DFT results

HSE06 gives the monoclinic Ga₃PAs₂ (010) surface [Cc] (5.9-Å-thick slab) a theoretical min. direct gap of 1.157 eV.
PBEsol+D3(BJ) gives orthorhombic ordered Ga₀.₆₂₅Al₀.₃₇₅P [Pmm2] a theoretical largest energy gap near the Fermi level of 1.371 eV and a theoretical ε(lowest unoccupied) − ε(highest occupied) of 1.371 eV.
PET-OMat-S (machine-learned potential) gives a Nb substitutional on Ta (site 2 of 4) in monoclinic Ta₇Mo [P2/m] (1/28 substitution) a substitutional energy of 0.0 eV.
r2SCAN gives the tetragonal Al₂SbBi (110) surface [I4̄2d] (13.3-Å-thick slab) an electron affinity of 4.0 eV.
LDA predicts that neutral antisite Sc on the Bi sublattice in a sheet of ScBiTe₃ (calculated in a cell of 35 atoms) (remark: doubtful) has an electron affinity of 4.8 eV.
MACE-MPA-0 (machine-learned potential) gives tetragonal TaCo₄Al₅ [P4/mmm] a cell volume per atom of 13 Å^3/atom.
HSE06 predicts that a neutral vacancy on the Zn sublattice (site 2 of 2) in trigonal ordered Hg₀.₅Zn₀.₅Se₀.₂₅Te₀.₇₅ [P3m1] (calculated in a cell of 32 atoms) has a theoretical largest energy gap near the Fermi level of 0.559 eV and a theoretical ε(lowest unoccupied) − ε(highest occupied) of 0.000 eV.
TASK gives an I substitutional on Se (site 1 of 4) in trigonal TaMoS₂Se₂ [P3m1] (1/12 substitution) a DOS near EF (about ±0.4 eV) of 0.430 states/eV per atom.